compound  space group  system  theory  remark  result
extra barium atom in CH2-bridged organosilicate glass (SiCOH) with a CH2 bridge fraction of 0.25  -  +2 charge state, average over supercells  r²SCAN+rVV10 on r²SCAN geometries  not checked against measurements; the glass is a bond-switching model  diffusion barrier for 10 Å of travel starting at the global-minimum site 1.62 eV
N–Al pair (neutral atoms, isolated)  -  head-on approach along the lowest potential curve found, at the stated c.m. energy  scalar-relativistic CCSD(T)  not checked against measurements  minimum interatomic separation R_min in a collision at 1000 eV 0.2974 angstrom; minimum interatomic separation R_min in a collision at 3000 eV 0.1675 angstrom
CH3C(CH2)CH3 on the Si-terminated (110) surface of Mo5Si3  -  -  r²SCAN+rVV10//rev-vdW-DF2  the same calculation in rev-vdW-DF2 missed its lab check  adsorbate binding energy (negative = attractive) -1.50 eV; energy of formation from CH4(g) and H2(g) 2.20 eV
gas-phase dissociative ionization e⁻ + SiF4(NHMe2) → SiF3(NHMe2) + F⁺ + 2 e⁻  -  -  B2GP-PLYP-D3(BJ)//ωB97X-D3(BJ)  not checked against measurements  thermochemical threshold Eth(0 K) 24.14 eV
gas-phase electron-impact dissociative ionization e + HfF(OH)3 → HfF(OH)2⁺ + OH + 2e  -  -  CCSD(T)//ωB97X-D3(BJ)  not checked against measurements  thermochemical threshold Eth(0 K) 12.64 eV
cubic zirconium(III) nitride  #225  Cu diffusion by exchange with a vacancy, replacing nitrogen, with a nitrogen-site vacancy as its partner  r²SCAN  this method missed its lab check  diffusion activation energy at constant vacancy concentration 3.01 eV
orthorhombic ZrCuSn  #62  r2SCAN-relaxed structure, b < a < c  LAK  -  ballistic conductance per unit area across the (001) plane 0.268 ×10¹⁵ S/m²; ballistic conductance per unit area across the (100) plane 0.424 ×10¹⁵ S/m²; ballistic conductance per unit area across the (010) plane 0.296 ×10¹⁵ S/m²; ballistic conductance per unit area across the (110) plane 0.347 ×10¹⁵ S/m²; ballistic conductance per unit area across the (101) plane 0.396 ×10¹⁵ S/m²; ballistic conductance per unit area across the (011) plane 0.293 ×10¹⁵ S/m²
cubic iridium  #225  oxygen atoms inserted at random interstitial positions, 5.8 defects per 100 lattice sites  r²SCAN on PBEsol geometries  -  rough proportion of the projected density of states (PDOS) at the Fermi energy due to iridium 99 %; rough proportion of the projected density of states (PDOS) at the Fermi energy due to oxygen 1 %